Simulation summary

Cs2Cu4O3 (C2/m)
functional: r²SCAN+rVV10
volume: 22.6 Å³ per atom

Na3La2Th (#164)
functional: BEEF-vdW
volume: 36.2 Å³ per atom